{"compound": "trigonal Mg₅CaP₄", "space_group": "P3̄m1", "system": "+2.4% isotropic strain within the (0001) plane", "method": "DFT (r2SCAN)", "cell volume per atom [Å³/atom]": 21.2}
{"compound": "rhombohedral PtLa₂Se", "space_group": "R3̄m", "method": "MACE-MPA-0 (machine-learned potential)", "cell volume per atom [Å³/atom]": 28.8}